Crystal; Symmetry; Case; Functional; Remark; Result
monoclinic Ga2O3; -; Ga-site Tc, on the Ga site with 6 O neighbours at a mean 2.00 Å, net spin 2 μB at charge +2 and 3 μB at charge +1; r2SCAN meta-GGA; "the host also self-traps holes; such barriers missed their lab check, and real ones can be far lower"; hole capture barrier Eb (classical, CCD, initial charge state q = +1) 0.07 eV
IGZO; P2/m, #10; Ga_i defect, with its cations ordered, net spin 1 μB at charge +2 and 0 μB at charge +1, in a metastable form at charge +2; HISS; "one charge is never the lowest (negative U); the same atoms are lower as another defect; such barriers missed their lab check, and real ones can be far lower"; "classical activation energy for electron capture at charge +2, from the CC diagram 0.00 eV; activation barrier for capture of an electron at charge +2, Marcus model 0.00 eV; hole capture barrier Eb (classical, CCD, initial charge state q = +1) 1.07 eV; Marcus barrier height for hole trapping at the defect with charge +1 1.24 eV"
gallium nitride; -; Ca_Ga defect, net spin 1 μB at charge 0 and 0 μB at charge -1; DD-r²SCAN; such barriers missed their lab check, and real ones can be far lower; classical activation energy for electron capture at charge 0, from the CC diagram 1.83 eV
silicon; -; Ni_Si defect, net spin 1 μB at charge -1 and 2 μB at charge -2; r2SCAN meta-GGA; "the spin is unsure; one charge would lose its carrier to a band; such barriers missed their lab check, and real ones can be far lower"; "classical activation energy for electron capture at charge -1, from the CC diagram 0.09 eV; activation barrier for capture of an electron at charge -1, Marcus model 0.09 eV; Marcus barrier height for hole trapping at the defect with charge -2 1.50 eV"
zinc blende Si0.5Ge0.5; -; Fe_Si defect, an ordered alloy, net spin 4 μB at charge 0 and 5 μB at charge -1; HSE06 hybrid DFT; "the spin is unsure; from an extrapolated curve; such barriers missed their lab check, and real ones can be far lower"; "classical activation energy for electron capture at charge 0, from the CC diagram 1.94 eV; hole capture barrier Eb (classical, CCD, initial charge state q = -1) 0.24 eV"
monoclinic hafnium oxide; -; V_O–In_Hf pair, on the O site with 3 Hf neighbours at a mean 2.08 Å, net spin 1 μB at charge 0 and 0 μB at charge -1; r2SCAN meta-GGA; "one charge is never the lowest (negative U); one vibration describes it poorly; such barriers missed their lab check, and real ones can be far lower"; "classical activation energy for electron capture at charge 0, from the CC diagram 0.13 eV; activation barrier for capture of an electron at charge 0, Marcus model 0.08 eV"
4H-silicon carbide; -; Se_C defect, on the hexagonal site of C, net spin 0 μB at charge +2 and 1 μB at charge +1; r2SCAN meta-GGA; "from an extrapolated curve; such barriers missed their lab check, and real ones can be far lower"; "classical activation energy for electron capture at charge +2, from the CC diagram 0.02 eV; activation barrier for capture of an electron at charge +2, Marcus model 0.00 eV; Marcus barrier height for hole trapping at the defect with charge +1 1.08 eV"
alpha-Al2O3; R-3c; Br on O's site, net spin 1 μB at charge +2 and 0 μB at charge +1, in a metastable form at charge +2; HSE06 hybrid DFT; "one charge is never the lowest (negative U); such barriers missed their lab check, and real ones can be far lower"; hole capture barrier Eb (classical, CCD, initial charge state q = +1) 0.19 eV